Calculated properties

Within r²SCAN, orthorhombic lithium cyanide (LiCN) (Pnma) is found to have a stiffness matrix element C44 of 3.1 GPa, a stiffness matrix element C55 of 17.4 GPa and a stiffness matrix element C66 of 2.3 GPa.
Within r²SCAN, tetragonal V-Pd-Au compound VPd₆Au (P4/mmm) is found to have a stiffness matrix element C11 of 219 GPa, a stiffness matrix element C12 of 172 GPa, a stiffness matrix element C13 of 158 GPa, a stiffness matrix element C33 of 223 GPa, a stiffness matrix element C44 of 83.1 GPa and a stiffness matrix element C66 of 100 GPa.
Within r²SCAN, Ti2TaGe6 (C222) is found to have a stiffness matrix element C44 of 93.1 GPa, a stiffness matrix element C55 of 95.6 GPa and a stiffness matrix element C66 of 116 GPa.
orthorhombic Nb-Zn-Al compound NbZnAl (Imma) was studied in r²SCAN, where its stiffness matrix element C11 equals 325 GPa, its stiffness matrix element C12 equals 80.2 GPa, its stiffness matrix element C13 equals 81.3 GPa, its stiffness matrix element C22 equals 313 GPa, its stiffness matrix element C23 equals 60.6 GPa and its stiffness matrix element C33 equals 324 GPa.
rhombohedral Sb₂TeSe₂ (R3̄m) was studied in r2SCAN+rVV10, where its stiffness matrix element C11 equals 83.6 GPa, its stiffness matrix element C12 equals 26.3 GPa, its stiffness matrix element C13 equals 19.7 GPa, its stiffness matrix element C33 equals 36.2 GPa, its stiffness matrix element C44 equals 21.0 GPa and its stiffness matrix element C14 equals -9.8 GPa.
Ti2Nb6Sn (C2/m) was studied in r²SCAN, where its stiffness matrix element C11 equals 231 GPa, its stiffness matrix element C12 equals 117 GPa, its stiffness matrix element C13 equals 121 GPa, its stiffness matrix element C22 equals 216 GPa, its stiffness matrix element C23 equals 113 GPa and its stiffness matrix element C33 equals 219 GPa.
triclinic BaAg₂SnSe₃S (P1) was studied in r2SCAN+rVV10, where its stiffness matrix element C11 equals 56.5 GPa, its stiffness matrix element C12 equals 29.0 GPa, its stiffness matrix element C13 equals 31.2 GPa, its stiffness matrix element C22 equals 56.1 GPa, its stiffness matrix element C23 equals 28.9 GPa and its stiffness matrix element C33 equals 73.7 GPa.
orthorhombic Nd₃RuO₇ (neodymium ruthenium oxide) (Amm2) was studied in r²SCAN, where its stiffness matrix element C44 equals 75.8 GPa, its stiffness matrix element C55 equals 56.3 GPa and its stiffness matrix element C66 equals 91.9 GPa.